{"compound": "amorphous InGaZnO4 with a low mass density of 4.75 g cm⁻³", "system": "In atom (bonded to 5 O; 3.67 Å from the defect) at interstitial H (charge -1; as a hydroxyl; nearest metals Zn at 2.5 Å, In at 2.9 Å, Ga at 3.3 Å, Ga at 3.4 Å and Zn at 3.6 Å)", "method": "LAK on r²SCAN geometries", "remark": "such values missed their lab check, which had only other elements; a learned potential made the glass; it may ionize in a larger cell; metals trap two of the electrons, and in HSE06 such forms are almost never as stable as charge +1", "C_Q (e²qQ/h) of ¹¹⁵In [MHz]": 305}